First-principles data

1. Ba2O6TiZr (space group P4/mmm, #123), at 8 GPa: DFT-PBEsol a-axis lattice constant 5.670 Å, c-axis lattice parameter 4.043 Å, ρ 6.512 g/cm^3, mean nearest-neighbour distance 2.143 Å, shortest center-to-vertex distance in the Ba coordination polyhedron 2.835 Å, first-shell Ba bond distance (max.) 2.848 Å
2. corundum-type O3Ti2 (space group R-3c, #167), +3% biaxial strain in the (0001) plane: DFT-PBEsol a-axis lattice constant 5.196 Å, c-axis lattice parameter 13.45 Å, ρ 4.554 g/cm^3, mean nearest-neighbour distance 2.026 Å, shortest center-to-vertex distance in the O coordination polyhedron 2.026 Å, first-shell O bond distance (max.) 2.072 Å; vs measured: unstrained O3Ti2 (corundum, R-3c): a = 5.149, c = 13.642 Å (298 K); unstrained O3Ti2 (hexagonal, R-3c): density 4.6 g/cm³ (theoretical density)
3. GeSi5 (space group C2/m): DFT (LDA) a-axis lattice constant 14.29 Å, lattice parameter b 3.833 Å, c-axis lattice parameter 9.168 Å, ρ 2.932 g/cm^3, mean nearest-neighbour distance 2.342 Å, lattice parameter β (conventional cell) 106.0 °
4. MoO3, sheet: DFT-PBEsol a-axis lattice constant 3.672 Å, lattice parameter b 3.853 Å, mean nearest-neighbour distance 1.760 Å, vertical distance between the top and bottom atoms 6.276 Å, shortest center-to-vertex distance in the Mo coordination polyhedron 1.672 Å
5. Co3Mo2Si Laves phase: DFT-PBE a-axis lattice constant 4.761 Å, c-axis lattice parameter 7.384 Å
6. NbW (space group Pm-3m, #221): DFT-PBEsol a-axis lattice constant 3.204 Å, ρ 13.97 g/cm^3, mean nearest-neighbour distance 2.775 Å
7. ordered Hf0.75Ti0.25N (space group R-3m, #166), +2% biaxial strain in the (0001) plane: DFT-PBEsol a-axis lattice constant 3.199 Å, c-axis lattice parameter 30.07 Å, ρ 11.95 g/cm^3, mean nearest-neighbour distance 2.223 Å, shortest center-to-vertex distance in the Ti coordination polyhedron 2.194 Å, first-shell Ti bond distance (max.) 2.194 Å
8. Fe3GeZr2 (space group P6_3/mmc, #194), +3% uniaxial strain along [0001]: DFT-PBE a-axis lattice constant 4.984 Å, c-axis lattice parameter 8.437 Å, ρ 7.733 g/cm^3, mean nearest-neighbour distance 2.613 Å, shortest center-to-vertex distance in the Fe coordination polyhedron 2.413 Å, first-shell Fe bond distance (max.) 3.019 Å; vs measured: unstrained Fe3GeZr2 (MgZn2 type, P63/mmc): a = 5.02, c = 8.169 Å
9. CdHgSSe (space group P3m1, #156), -1% biaxial strain in the (0001) plane: DFT-PBEsol a-axis lattice constant 4.195 Å, c-axis lattice parameter 6.974 Å, ρ 6.624 g/cm^3, mean nearest-neighbour distance 2.555 Å, shortest center-to-vertex distance in the Cd coordination polyhedron 2.526 Å, first-shell Cd bond distance (max.) 2.609 Å
10. ordered Hf0.5Zr0.5Cl4 (space group P2, #3): PBE+D3(BJ) a-axis lattice constant 6.209 Å, lattice parameter b 7.430 Å, c-axis lattice parameter 6.344 Å, ρ 3.312 g/cm^3, mean nearest-neighbour distance 2.389 Å, lattice parameter β (conventional cell) 108.6 °
11. Ni3Cu3Sn2 (space group Pmm2), -0.5% uniaxial strain along [001]: DFT-PBEsol a-axis lattice constant 4.277 Å, lattice parameter b 5.358 Å, c-axis lattice parameter 4.545 Å, ρ 9.632 g/cm^3, mean nearest-neighbour distance 2.560 Å, shortest center-to-vertex distance in the Ni coordination polyhedron 2.530 Å
12. CaCoO7V2 (space group P2_1, #4): PBE+U a-axis lattice constant 5.302 Å, lattice parameter b 10.50 Å, c-axis lattice parameter 5.471 Å, lattice parameter β (conventional cell) 95.90 °
13. Cd2CrF10Mn (space group P2_1/c, #14): PBE+U a-axis lattice constant 7.877 Å, lattice parameter b 6.461 Å, c-axis lattice parameter 9.048 Å, lattice parameter β (conventional cell) 115.7 °
14. ordered Mg0.5Zn0.5O (space group Pmn2_1, #31), -1.5% uniaxial strain along [001]: DFT-PBE a-axis lattice constant 3.317 Å, lattice parameter b 5.698 Å, c-axis lattice parameter 5.162 Å, ρ 4.142 g/cm^3, mean nearest-neighbour distance 1.989 Å, shortest center-to-vertex distance in the Zn coordination polyhedron 1.997 Å
15. NiAs-type BaO (space group P6_3/mmc, #194), +0.5% biaxial strain in the (0001) plane: DFT-PBE a-axis lattice constant 3.831 Å, c-axis lattice parameter 6.629 Å, ρ 6.044 g/cm^3, mean nearest-neighbour distance 2.764 Å, shortest center-to-vertex distance in the Ba coordination polyhedron 2.764 Å, first-shell Ba bond distance (max.) 2.764 Å; vs measured: unstrained BaO (rock salt, Fm-3m): density 6.001 g/cm³ (296 K, X-ray density)
16. WPI, sheet: DFT-PBE a-axis lattice constant 3.443 Å, mean nearest-neighbour distance 2.574 Å, vertical distance between the top and bottom atoms 3.465 Å, shortest center-to-vertex distance in the W coordination polyhedron 2.423 Å, first-shell W bond distance (max.) 2.423 Å
17. CMoNTi (space group P3m1, #156), +0.5% uniaxial strain along [0001]: DFT-PBE a-axis lattice constant 2.944 Å, c-axis lattice parameter 5.514 Å, ρ 6.815 g/cm^3, mean nearest-neighbour distance 2.156 Å, shortest center-to-vertex distance in the Mo coordination polyhedron 2.172 Å, first-shell Mo bond distance (max.) 2.243 Å
18. normal spinel CoGa2O4: PBE+U a-axis lattice constant 8.462 Å; vs measured: a = 8.307 Å (partly inverse spinel, inversion parameter 0.45)
19. Cu3FeSi4 (space group R3, #146), at 2.5 GPa: DFT-PBE a-axis lattice constant 6.712 Å, c-axis lattice parameter 7.546 Å, ρ 6.073 g/cm^3, mean nearest-neighbour distance 2.408 Å, shortest center-to-vertex distance in the Fe coordination polyhedron 2.371 Å, first-shell Fe bond distance (max.) 2.837 Å
20. Cs2SnI6 (space group Fm-3m): DFT-PBE a-axis lattice constant 12.05 Å, ρ 4.353 g/cm^3, mean nearest-neighbour distance 3.211 Å, shortest center-to-vertex distance in the I coordination polyhedron 2.911 Å, first-shell I bond distance (max.) 2.911 Å; vs measured: a = 11.628 Å (cubic, powder, 298 K, XRD Rietveld refinement)
21. ordered CoGe0.4Si0.6 (space group P4/mmm, #123), +1.5% biaxial strain in the (001) plane: DFT-PBEsol a-axis lattice constant 2.791 Å, c-axis lattice parameter 14.31 Å, ρ 7.811 g/cm^3, mean nearest-neighbour distance 2.405 Å, shortest center-to-vertex distance in the Si coordination polyhedron 2.355 Å, first-shell Si bond distance (max.) 2.411 Å
22. Ag2NbO6Ta (space group R3, #146), +1% biaxial strain in the (0001) plane: DFT-PBEsol a-axis lattice constant 5.530 Å, c-axis lattice parameter 13.68 Å, ρ 8.054 g/cm^3, mean nearest-neighbour distance 2.026 Å, shortest center-to-vertex distance in the Ta coordination polyhedron 1.939 Å, first-shell Ta bond distance (max.) 2.064 Å
23. AgCuS (space group P4/nmm, #129): DFT-PBEsol a-axis lattice constant 3.919 Å, c-axis lattice parameter 6.006 Å, ρ 7.324 g/cm^3, mean nearest-neighbour distance 2.472 Å, shortest center-to-vertex distance in the Ag coordination polyhedron 2.555 Å, first-shell Ag bond distance (max.) 2.831 Å; vs measured: AgCuS (stromeyerite, Cmcm): density 6.26 g/cm³ (calculated from X-ray cell)
24. AuSb2Sn2 (space group P-3m1, #164), at 2 GPa: DFT-PBE a-axis lattice constant 3.342 Å, ρ 8.992 g/cm^3, mean nearest-neighbour distance 3.141 Å, average first-shell bond length around the Sn site 3.248 Å